Simulation summary

compound & case & method & remark & quadrupole coupling C_Q of ¹⁷O [MHz] & field-gradient asymmetry η \\
\hline
a-InGaZnO4 (low density, 5.24 g/cc) & O atom (bonded to 1 In, 1 Ga and 1 Zn; 3.02 Å from the defect) at an O vacancy (charge +2; the missing O was bonded to 2 In and 1 Ga; nearest metals In at 2.4 Å, Ga at 2.5 Å, In at 2.6 Å, Ga at 3.2 Å and In at 3.4 Å) & DFT (r2SCAN) & such values missed their lab check; a learned potential made the glass & 5.38 & 0.18 \\